Calculated properties

compound	system	theory	remark	C_Q(¹⁷O) [MHz]
amorphous InGaZnO4	O atom (bonded to 2 In and 1 Ga at 1.95 to 2.13 Å), defect-free, quenched sample 8	r2SCAN with semicore states	such values missed their lab check; a learned potential made the glass	2.89
amorphous In-Ga oxide (In:Ga = 1:1)	O atom (bonded to 1 In and 2 Ga; 3.41 Å from the defect) at an O vacancy (charge 0; the missing O was bonded to 3 In; nearest metals In at 1.7 Å, In at 1.9 Å, In at 2.6 Å, Ga at 3.4 Å and Ga at 3.5 Å)	HSE06 on r2SCAN geometries	such values missed their lab check; a learned potential made the glass	5.48
amorphous Ga2O3	O atom (bonded to 4 Ga; to 3 Ga without the defect; 2.70 Å from the defect) at an O vacancy (charge 0; the missing O was bonded to 3 Ga; nearest metals Ga at 1.2 Å, Ga at 1.9 Å, Ga at 2.5 Å, Ga at 3.3 Å and Ga at 3.4 Å)	LAK on r2SCAN geometries	such values missed their lab check; a learned potential made the glass; includes a lasting rearrangement of the glass	-2.92
amorphous In-Ga-Zn oxide (In:Ga:Zn = 3:1:2)	O atom (bonded to 1 Ga and 3 Zn; 3.36 Å from the defect) at an O vacancy holding one H (charge +1; as H on metal; the missing O was bonded to 3 In; nearest metals In at 2.1 Å, In at 2.2 Å, In at 2.6 Å, Zn at 3.3 Å and Zn at 3.5 Å)	HSE06 on r2SCAN geometries	such values missed their lab check; a learned potential made the glass	-3.46